Calculated properties

Sr4AlIn3 (space group #6) by PET-OMat-S (machine-learned potential) => compression modulus 20 GPa
IrCo2Ni2Al5 (space group P4mm), (110) surface, 8.2 Å film by HSE06 hybrid DFT (remark: doubtful) => vacuum work function 4.92 eV
PbBi2Po4 (space group #166), nanosheet, 2 layers by r²SCAN+rVV10 => cleaving energy 0.40 J m⁻²
(10-10)-oriented Co3Zn surface (space group #166), 5.1 Å film by HSE06 hybrid DFT => calculated E_g 0.00 eV
SrSbAsO6 (space group #149), neutral interstitial H atom, 27-atom cell by DD-r²SCANH => calculated HOMO-LUMO gap 3.069 eV, total spin moment per cell 1 μB, largest atomic spin magnetic moment 0.199 μB
RhCo3 (space group R-3m) by DFT (PBEsol) => formation energy from the elements 0.09 eV per atom
Sr4YSe5 (space group #87), neutral Sr-site vacancy, 30-atom cell by mBEEF => electronic DOS in a window of about ±0.4 eV centered on the Fermi energy 0.192 states/eV per atom
Ba2Mg3AlGe4 (space group #115), neutral Ba interstitial, 30-atom cell, from the pure elements by r2SCAN meta-GGA => formation enthalpy 3.71 eV
Ta3Nb3As2P4 (space group #44), neutral P-site vacancy (site 1 of 4), 48-atom cell by DFT (PBEsol) => electronic DOS in a window of about ±0.4 eV centered on the Fermi energy 0.291 states/eV per atom
In4AlGa3S6Se2, nanosheet by TPSS => ionization energy 6.19 eV
(100)-oriented Ni2InSn2 surface (space group #59), 6.6 Å film by r2SCAN meta-GGA => electronic DOS in a window of about ±0.2 eV centered on the Fermi energy 0.483 states/eV per atom
Ti5Sb3, (101)-oriented film, about 7 Å thick, with Nb for the outermost Ti by HSE06 hybrid DFT => calculated E_g 0.00 eV
Pd3Tl2Se2 (space group #166) by PET-OMAD-S (machine-learned potential) => formation energy from the elements -0.35 eV per atom
tetragonal Heusler MnRh2Sb by MACE-MPA-0 (machine-learned potential) => compression modulus 174 GPa
CaCr2O6 (space group #12), Y atom occupying a Ca lattice site, 1 in 4 by PBEsol+U => total spin moment per cell 9 μB, largest atomic spin magnetic moment 1.584 μB
Al3PAs2 (space group #186) by mBEEF => average electron effective mass 0.37 m₀
Mg2Cd2Se3Te (space group R3m) by DFT (PBEsol) => average electron effective mass 0.11 m₀
Zr3NbCu2 (space group #123) by HSE06 hybrid DFT (remark: doubtful: the result may owe much to the strain of another method's geometry) => electronic DOS in a window of about ±0.4 eV centered on the Fermi energy 0.969 states/eV per atom
(101)-oriented Ca5Pd4Ag surface (space group #123), 13.7 Å film by r²SCAN+D3(BJ)-ATM (remark: doubtful: it includes the strain energy of another functional's geometry) => specific surface energy 1.34 J m⁻²
Ba3Zn4Ga2 (space group #12) by LDA+SOC => electronic DOS in a window of about ±0.4 eV centered on the Fermi energy 0.879 states/eV per atom
(100)-oriented Mg5Sc4 surface (space group #139), 9.4 Å film by MACE-MPA-0 (machine-learned potential) => specific surface energy 0.98 J m⁻²
(010)-oriented Cu2SiTe3 surface (space group #9), 12.5 Å film by mBEEF (remark: doubtful: it includes the strain energy of another functional's geometry) => specific surface energy 0.42 J m⁻²
(10-10)-oriented Ta2CoAl3 surface (space group #194), 4.4 Å film by DFT (PBEsol) => vacuum work function 4.13 eV
(11-20)-oriented HfZr2SiC4 surface (space group #156), 8.6 Å film by HSE06 hybrid DFT => calculated smallest direct gap 1.378 eV
MoZnInF6 (space group P312) by r2SCAN meta-GGA => calculated widest DOS gap near the Fermi level E_F 2.623 eV, calculated HOMO-LUMO gap 2.623 eV
K2PdNiH6 (space group #164), neutral Ni interstitial, 30-atom cell by r²SCAN+rVV10 => electronic DOS in a window of about ±0.4 eV centered on the Fermi energy 0.117 states/eV per atom
HfSnS3Te (space group #156), P atom occupying a S lattice site (site 1 of 3), 1 in 12 by SevenNet-0 (machine-learned potential) (remark: doubtful: it includes the strain energy of another functional's geometry) => substitutional energy 1.73 eV
CoCu2In3 (space group #12) by r²SCAN+rVV10 => atomic volume 15.6 Å³/atom
RbCaSb (space group #129) by LAK => calculated E_g 2.13 eV
Nb2WTiO8 (space group #65) by DFT (PBEsol) => atomic volume 11.2 Å³/atom
TiIrRhAl (space group #44) by optB88-vdW => electronic DOS in a window of about ±0.4 eV centered on the Fermi energy 0.372 states/eV per atom
ZrTeS4 (space group #10), nanosheet, 2 layers by EV93 (remark: doubtful) => hole effective mass (harmonic mean over directions) 0.195 m₀